rev-vdW-DF2 gives the Langmuir–Hinshelwood step CH3OH* + O* → CH3O* + OH* on the (0001) surface of Ru precovered with 9.8 O per nm² (1.02 nm² cell) (remark: not checked against measurements) a surface reaction energy ΔE, each adsorbate in its own cell of 0.27 eV. optB88-vdW//rev-vdW-DF2 gives the surface reaction NH3(ads) → NH2(ads) + H(ads) on Ir(211) precovered with 1.6 ethylcyclopentadienyl groups per nm² (1.82 nm² cell) (remark: not checked against measurements) a surface reaction energy ΔE, each adsorbate in its own cell of -0.71 eV. RPBE//rev-vdW-DF2 predicts that the reaction CH2NH2* → CHNH2* + H* on Si/Ti-terminated Ti5Si3(0001) (remark: not checked against measurements; the program warned about an electronic state) has a surface reaction energy ΔE, each adsorbate in its own cell of -0.62 eV. RPBE//r2SCAN+rVV10 predicts that the reaction Si2H6(g) → SiH3* + SiH3* (dissociative adsorption; SiH3 goes to the Ge atom and SiH3 to the B atom) at the two atoms of one dimer (bare Ge and bare B) on Ge(001)-(2×1):H surface, apart from the reacting sites (2.56 nm² cell) (remark: not checked against measurements; its electronic state is in doubt) has a reaction energy from separated reactants to product of -1.08 eV. optB88-vdW//rev-vdW-DF2 predicts that PF2* dissociation to PF* + F* at the (100) surface of rhodium (remark: not checked against measurements) has a surface reaction energy ΔE, each adsorbate in its own cell of -0.61 eV. rev-vdW-DF2 predicts that the elementary step CHCHCHCHC(ad) → CHCHCHC(ad) + CH(ad) on HfSi(210) terminated by Si atoms (axis order b < c < a) (remark: not checked against measurements) has a surface reaction energy ΔE, each adsorbate in its own cell of 0.11 eV. r2SCAN+rVV10 gives the ligand transfer F* + Ga(CH3)3 → CH3* + GaF(CH3)2, which hands CH3 to a top In atom (originally bonded to 6 F) on (01-12) InF3 (1.17 nm² cell) (remark: not checked against measurements) an overall reaction energy, separated reactants to separated products of 0.28 eV, a reaction energy from the separated reactants to the adsorbed products, before desorption of -1.31 eV and an E_des of the gaseous product of 1.59 eV. optB88-vdW//rev-vdW-DF2 gives elementary dissociation Al(N(CH3)2)3* → Al(N(CH3)2)2* + N(CH3)2* on NiAl(100) terminated by Al (remark: this method puts whole depositions too far uphill) a surface reaction energy ΔE, each adsorbate in its own cell of -0.26 eV. rev-vdW-DF2 predicts that HCHO* → CH2* + O* on Mo(110) precovered with 1.8 CH2CHCHCH2/nm² (1.12 nm² cell) (remark: not checked against measurements; the layer has a lower arrangement that the search missed) has a surface reaction energy ΔE, each adsorbate in its own cell of -1.59 eV. optB88-vdW//rev-vdW-DF2 predicts that the reaction Si3H8* → SiH3SiHSiH3* + H* on Si-terminated CoSi2(111) precovered with 2.7 Me-amd per nm² (1.49 nm² cell, Me-amd: N,N'-dimethylacetamidinate) (remark: not checked against measurements; the layer rearranges into a lower form than its reference; the layer has a lower arrangement that the search missed) has a surface reaction energy ΔE, each adsorbate in its own cell of -0.15 eV. RPBE//rev-vdW-DF2 predicts that the surface reaction AlH(CH3)Cl* → AlHCl* + CH3* on θ-phase CuAl2(101) (Al/Cu termination) (remark: this method puts whole depositions too far uphill) has a surface reaction energy ΔE, each adsorbate in its own cell of 0.09 eV. optB88-vdW//rev-vdW-DF2 gives the SiIOC(CH3)(CHC(CH3)(O))* → acac* + SiI* step on ScSi(010) (Sc/Si termination, axes c < a < b) (acac: acetylacetonate) (remark: not checked against measurements) a surface reaction energy ΔE, each adsorbate in its own cell of -0.73 eV. r2SCAN+rVV10//rev-vdW-DF2 predicts that the step Al(CH3)2I* → Al(CH3)I* + CH3* on the (001) surface of η2-CuAl (b < c < a) with Al/Cu termination (remark: this method puts whole depositions too far uphill) has a surface reaction energy ΔE, each adsorbate in its own cell of 0.09 eV. RPBE//rev-vdW-DF2 predicts that Mo(NH3)(PF3)3(ad) → Mo(NH2)(PF3)3(ad) + H(ad) on β-Mo2N(001) (Mo/N-terminated) (remark: this method puts whole depositions too far uphill) has a surface reaction energy ΔE, each adsorbate in its own cell of -1.12 eV. rev-vdW-DF2//r2SCAN+rVV10 predicts that the reaction SiH2Cl* → SiH2* + Cl* (decomposition of an adsorbed fragment; the group's Cl moves to a surface Si atom that is three or more bonds from its site, and its Si atom bonds to a surface Si atom that is two bonds from its site) at the two atoms of one dimer (Si-SiH2Cl and Si-Cl) on otherwise clean 2×1-reconstructed Si(001) under an in-plane strain of −3.0% (2.22 nm² cell) (remark: not checked against measurements; a state with two lone dangling bonds may have a lower, spin-polarized form; the reference surface relaxed to a lower form) has an energy change of the reaction of -0.20 eV. rev-vdW-DF2//r2SCAN+rVV10 gives the reaction Br* + H* → HBr(g) (recombinative desorption) at an adatom and the nearest rest atom (Ge-Br and Ge-H) on otherwise clean Si(111)-2×2 with adatoms (1.54 nm² cell) (remark: not checked against measurements) a reaction energy ΔE with the products at infinite separation of 1.58 eV. RPBE//rev-vdW-DF2 gives SiClF* → SiF* + Cl* on the Mo/Si-terminated (110) surface of tetragonal MoSi2 (remark: not checked against measurements) a surface reaction energy ΔE, each adsorbate in its own cell of -0.21 eV. HSE06-D3(BJ)//r2SCAN+rVV10 with a ωB97M-V cluster correction gives the etch step (*Si)3CH + Cl(g) → (*Si)3C• + HCl(g) (Cl• taking H) on 4H-SiC(000-1) with one H on each top C atom (0.98 nm² cell) (remark: not checked against measurements; on the hexagonally stacked one of this polytype's two terraces; without the halogen atom's spin-orbit coupling) an overall reaction energy, separated reactants to separated products of -0.03 eV. optB88-vdW//rev-vdW-DF2 gives scission of SiH3CH3* into CH3* and SiH3* on Si-terminated TiSi2 (111) in the C54 structure, precovered with 8.8 silicon atoms per nm² (1.36 nm² cell) (remark: not checked against measurements) a surface reaction energy ΔE, each adsorbate in its own cell of -0.51 eV. rev-vdW-DF2 predicts that the reaction Zr(CH3CH(CH2)CH3)CpCl2* → ZrCpCl2* + CH3CH(CH2)CH3* on Al-terminated D023-ZrAl3(110) (remark: this method puts whole depositions too far uphill) has a surface reaction energy ΔE, each adsorbate in its own cell of -0.80 eV. r2SCAN+rVV10 gives the reaction Al-O + HBr → Al-Br + H-O of one molecule with one Al-O bond in non-crystalline Al3O3N (mean over 3 typical bonds) (remark: this method missed its lab check on reaction energies; a learned potential made the glass; the search is unsure in glasses with a metal; many such bonds gave no path; at some sites the attacked bond doesn't fully break; at some sites it includes a lasting rearrangement of the glass) a product-state energy with the free molecule plus empty glass as the zero of energy (negative = more stable) of 3.39 eV. optB88-vdW//rev-vdW-DF2 predicts that the reaction Si2H6* → 2 SiH3* on Ni/Si-terminated NiSi(111) precovered with 1.9 Me-amd per nm² (1.54 nm² cell, Me-amd: N,N'-dimethylacetamidinate) (remark: not checked against measurements; an adsorbed state may be short-lived; the layer rearranges into a higher form than its reference, and a lower one may exist; the search may have missed a lower arrangement of the layer) has a surface reaction energy ΔE, each adsorbate in its own cell of -0.94 eV. optB88-vdW//rev-vdW-DF2 predicts that Al(CH3CH(CH2)CH3)_ads + H_ads → Al_ads + CH3CH(CH3)CH3_ads on a RuAl(110) slab with a mixed Al/Ru top layer (remark: this method puts whole depositions too far uphill) has a surface reaction energy ΔE, each adsorbate in its own cell of 0.20 eV. rev-vdW-DF2 predicts that the dissociation of adsorbed AlF into adsorbed Al and F on the Al-terminated Ni2Al3(10-11) surface (remark: this method puts whole depositions too far uphill) has a surface reaction energy ΔE, each adsorbate in its own cell of -0.22 eV. HSE06-D3(BJ)//r2SCAN+rVV10 predicts that the reaction CH3* + H* → CH4(g) (recombinative desorption) at an adatom and the nearest rest atom (N-CH3 and In-H) on N-adatom-decorated InN(0001)-(2×2) covered with H apart from the reacting site (1.30 nm² cell) (remark: not checked against measurements) has a pre-desorption reaction energy (to adsorbed products) of 1.44 eV. HSE06-D3(BJ)//r2SCAN+rVV10 gives the reaction O-VO(OiPr)2* → O-VHO(OiPr)* + Me2C=O (β-hydride elimination; following O-H* + VO(OiPr)3 → O-VO(OiPr)2* + iPrOH; the grafted V is bonded to one O of the surface) on α-cristobalite SiO2(101) with 4.9 Q3 silanols (single Si-OH) per nm² (1.63 nm² cell) (remark: not checked against measurements) a reaction energy with products at infinite separation of 2.47 eV, a reaction energy including product desorption, at the best site found of 2.33 eV, a pre-desorption reaction energy (to adsorbed products) of 1.68 eV and a product desorption energy of 0.79 eV. RPBE//r2SCAN+rVV10 predicts that the reaction SiH2Cl* + H* → SiH2* + HCl(g) (elimination from an adsorbed fragment; the group's Cl leaves with the other site's H) at the two atoms of one dimer (Ge-SiH2Cl and Ge-H) on Ge(001)-(2×1):H surface, apart from the reacting sites (2.56 nm² cell) (remark: not checked against measurements) has a reaction energy including product desorption, at the best site found of 1.65 eV. rev-vdW-DF2 on r2SCAN+rVV10 geometries predicts that the reaction Si-C + CH3OH → Si-OCH3 + H-C of one molecule with one Si-C bond in amorphous SiOCN with 11% H (modelled as Si40O40N18C10H14) (at one 1.98 Å bond picked for a low transition state and for a low product, with the attacked Si bonded to 2 O, 1 N and 1 C, and the leaving C to 2 H and 2 Si at angles of 97°, 109° and 140° to the bond) (remark: the same calculation in r2SCAN+rVV10 missed its lab check on reaction energies; the glass is a bond-switching model) has a product-state energy with the free molecule plus empty glass as the zero of energy (negative = more stable) of -2.64 eV. rev-vdW-DF2//r2SCAN+rVV10 predicts that the reaction O-H* + O-Ti(NMe2)3* → (O)2Ti(NMe2)2* + HNMe2 (later ligand exchange; following O-H* + Ti(NMe2)4 → O-Ti(NMe2)3* + HNMe2; the grafted Ti is bonded to two O and one OH of the surface) on amorphous Ta2O5 with 4.7 OH per nm² (1.27 nm² cell) (remark: not checked against measurements; one patch of a glass that a learned potential made) has a reaction energy with products at infinite separation of -0.32 eV, a pre-desorption reaction energy (to adsorbed products) of -0.63 eV and a product desorption energy of 0.31 eV. r2SCAN+rVV10//rev-vdW-DF2 predicts that the reaction HfHCpCl* → HfHCl* + (Cp)* on Hf/N-terminated HfN(100) (remark: this method puts whole depositions too far uphill) has a surface reaction energy ΔE, each adsorbate in its own cell of 0.86 eV. RPBE//r2SCAN+rVV10 predicts that the ligand transfer F* + CCl4 → Cl* + CFCl3, which hands Cl to a top Al atom (originally bonded to 5 F) on α-AlF3(01-12), five-coordinated site (1.92 nm² cell) (remark: not checked against measurements; the ligand ends on another atom) has an overall reaction energy, separated reactants to separated products of 0.20 eV and an E_des of the gaseous product of -0.90 eV. rev-vdW-DF2 predicts that CHCHCHCHCO* + O* -> CCHCHCHCO* + OH* on Pt (111) (remark: not checked against measurements) has a surface reaction energy ΔE, each adsorbate in its own cell of -0.02 eV.